DFT results

ThSrK2Te4 (P2/m, no. 10); r2SCAN+rVV10; effective electron mass in the b direction 0.43 mₑ; effective mass of electrons in the [101] direction 0.69 mₑ; me* at 2° from [10−1] 4.8 mₑ
In3Ag2Ca2 (C2/m, no. 12); r²SCAN (remark: metallic, and in good metals electrons carry most of the heat); K/μ 2.17; longitudinal speed of sound 3.71 km s⁻¹; shear-wave speed cs 1.98 km s⁻¹; Debye velocity 2.22 km s⁻¹; Debye temperature (ΘD) 227 K; minimal lattice thermal conductivity (k_min) 0.50 W/m·K
PmCeCs2S4 (P2/m, no. 10); r2SCAN+rVV10; electron effective mass 0.60 mₑ
Sr2Ir2InSi (P4mm); r²SCAN; R at λ = 450 nm 39 %; R at λ = 550 nm 49 %; R at λ = 633 nm 48 %; R at λ = 650 nm 49 %
RuTaY2Si2 (P-4m2, no. 115); r²SCAN; Fermi-level density of states g(EF) in the presence of SOC 0.55 per eV per atom; E_coh with spin-orbit coupling 5.90 eV/atom
La2Ni7P4 (Pmn21); r²SCAN; E_f -0.89 eV/atom
NpSe4Cl6 (P-1, no. 2); r2SCAN+rVV10; hull distance 0.0 meV atom⁻¹; cohesive energy 3.28 eV/atom; D_calc 3.97 g/cm³; E_form (SOC) -1.129 eV/atom
ZnPdYLa (Amm2, no. 38); r²SCAN; number of 4d electrons per palladium atom in filled states 9.3; centroid of the occupied Pd 4d PDOS (EF = 0) -3.35 eV; number of 3d electrons per zinc atom in filled states 9.9; centroid of the occupied Zn 3d PDOS (EF = 0) -7.35 eV
YTe5 (Cmcm); r2SCAN+rVV10; number of 4d electrons per yttrium atom in filled states 2.1; number of 5s electrons per tellurium atom in filled states 1.9; centroid of the occupied Te 5s PDOS (EF = 0) -10.84 eV; number of 5p electrons per tellurium atom in filled states 4.1; centroid of the occupied Te 5p PDOS (EF = 0) -2.43 eV
InScLi2S4 (P2/m, no. 10); r²SCAN; In quadrupolar coupling magnitude 44.2 MHz; highest In NQR frequency 7.33 MHz
Nb4ZnInC2 (P-6m2); r²SCAN; volume per atom 15.2 Å³/atom
Sc2LaNa3Se6 (C2/m, no. 12); HSE06; computed minimum vertical gap between the valence and conduction bands 2.90 eV; computed fundamental gap including spin–orbit effects 2.31 eV; computed Eg^dir (with SOC) 2.86 eV
CaGe2VO7 (C2, no. 5); r2SCAN+U; average Bader volume per Ca atom 11.8 Å³; average Bader volume per Ge atom 7.7 Å³; average Bader volume per V atom 7.1 Å³; average Bader volume per O atom 14.2 Å³
Zn3RhSr4 (Pmm2, no. 25); r²SCAN; (ρλ)_max (worst transport axis) 53.9 ×10⁻¹⁶ Ω m²
Pt2Ni (Cmcm, no. 63); r²SCAN; (ρλ)_max (worst transport axis) 11.3 ×10⁻¹⁶ Ω m²; transport spin polarisation -1 %
RhAuSe4 (P2/m, no. 10); r²SCAN; real dielectric function ε1(633 nm) 11; imaginary dielectric function ε2(633 nm) 21